First-principles data

With r2SCAN+rVV10, we obtain for monoclinic C₁₂H₁₂BrNO₅ (space group P2₁) a principal component of the electric field gradient at the nitrogen site of -2.49 ×10²¹ V/m², an electric field gradient asymmetry η at the nitrogen nucleus of 0.19, a N quadrupolar coupling magnitude of 1.23 MHz, a highest N NQR frequency of 0.983 MHz, a principal component of the electric field gradient at the bromine site of 74.2 ×10²¹ V/m² and an electric field gradient asymmetry η at the bromine nucleus of 0.15. With r2SCAN, we obtain for orthorhombic AgZrSnS₄ (silver zirconium tin sulfide) (space group Imma) a K0 of 66 GPa. Calculations on monoclinic intermetallic BaIn₄ (space group C2/m) with r2SCAN yield a principal component of the electric field gradient at the barium site of 1.67 ×10²¹ V/m², an electric field gradient asymmetry η at the barium nucleus of 0.20, a Ba quadrupolar coupling magnitude of 9.54 MHz and a highest Ba NQR frequency of 4.80 MHz. With r2SCAN+rVV10, we obtain for tetragonal intermetallic Ba₂NiBi₅ (space group I4mm) a principal component of the electric field gradient at the barium site of 4.69 ×10²¹ V/m², an electric field gradient asymmetry η at the barium nucleus of 0.32, a Ba quadrupolar coupling magnitude of 26.8 MHz, a highest Ba NQR frequency of 13.6 MHz, a principal component of the electric field gradient at the nickel site of -2.09 ×10²¹ V/m² and an electric field gradient asymmetry η at the nickel nucleus of 0.00.